Simulation summary

r2SCAN meta-GGA gives CsLaTaNbO$_7$ [Cm, monoclinic] a bulk elastic modulus of 74 GPa.
r2SCAN+rVV10 predicts that NbMoTe$_3$I [Pmmn, orthorhombic] has a bulk elastic modulus of 38 GPa.
r2SCAN meta-GGA predicts that skutterudite As₁₂PrRu₄ has a bulk elastic modulus of 137 GPa.
r2SCAN meta-GGA gives Y$_4$NiTe$_3$ [P2/c, monoclinic] a bulk elastic modulus of 56 GPa.
r2SCAN meta-GGA predicts that LiBiMg7Sn3O16 [P2] has a bulk elastic modulus of 134 GPa.
r2SCAN meta-GGA gives CoPt$_2$ [C2/m, monoclinic] a bulk elastic modulus of 236 GPa.
r2SCAN+rVV10 gives CsTa₈Te₁₂ [P1̄, triclinic] a bulk elastic modulus of 22 GPa.
r2SCAN meta-GGA predicts that GaO₈P₂RbSr [C222] has a bulk elastic modulus of 35 GPa.
r2SCAN meta-GGA gives Hf3BO [Pnma] a bulk elastic modulus of 189 GPa.
r2SCAN meta-GGA gives Gd$_2$Pd$_2$O$_7$ [Imma, orthorhombic] a bulk elastic modulus of 192 GPa.
r2SCAN+rVV10 gives ZnGe$_2$I$_6$ [P$\bar{3}$m1, trigonal] a bulk elastic modulus of 19 GPa.
r2SCAN meta-GGA predicts that La$_3$GaHf$_5$Se$_3$S$_{10}$ [C2/m, monoclinic] has a bulk elastic modulus of 45 GPa.
r2SCAN+rVV10 gives Rh$_3$In$_3$Bi$_4$ [Im$\bar{3}$m, cubic] a bulk elastic modulus of 98 GPa.
r2SCAN meta-GGA gives NiCu$_{17}$P$_9$ [I$\bar{4}$m2, tetragonal] a bulk elastic modulus of 134 GPa.
r2SCAN meta-GGA predicts that V$_4$Re [I4/m, tetragonal] has a bulk elastic modulus of 231 GPa.
r2SCAN+rVV10 gives K$_2$Ba$_5$F$_{12}$ [P1, triclinic] a bulk elastic modulus of 44 GPa.